With PET-MAD-S 1.6 (machine-learned potential), we obtain for AlPtTa in F4̄3m a ΔHf of -0.7 eV per atom.
Calculations on BaTeWO₆ in P3 with hybrid DFT (HSE06) yield a theoretical direct gap Eg,dir of 4.292 eV.
Calculations on InNi₄Sb in C2/m with SOGGA11 yield a ΔHf of -0.1 eV per atom.
Calculations on Ta₆CN₅ in R32 with PET-OMat-S (machine-learned potential) yield a Hill shear modulus of 214.9 GPa, a Young's modulus (Voigt–Reuss–Hill average) of 530.9 GPa, an elastic stiffness c11 of 618.4 GPa, an elastic stiffness c12 of 182.5 GPa, an elastic stiffness c13 of 158.5 GPa and an elastic stiffness c33 of 783.2 GPa.
Calculations on BiRb₂SbO₄ in C2 (uniaxially strained by +3% along [100], zero transverse strain) with hybrid DFT (HSE06) yield a theoretical Eg of 3.0 eV.
With DFT (r2SCAN), we obtain for CdAgKSe₂ in P2/c a cell parameter a of 7.400 angstrom, a unit-cell edge length b of 5.733 angstrom, a unit-cell edge length c of 7.117 angstrom, a volumetric mass density of 4.749 g cm⁻³, an average nearest-neighbor distance of 2.686 angstrom and a cell angle beta (conventional cell) of 104.9 deg.
Calculations on CuCdY₂ in P4/mmm with DFT (r2SCAN) yield a volumetric mass density of 6.223 g cm⁻³, an average nearest-neighbor distance of 3.130 angstrom, a cell parameter a of 5.104 angstrom, a unit-cell edge length c of 3.624 angstrom and a mean bond length between the Cd site and its 8 nearest neighbours of 3.130 angstrom.
Calculations on AlInS₃ in R3m (ε_biax = +1.5% in the (0001) plane) with M08-SO yield a theoretical Eg of 5.0 eV.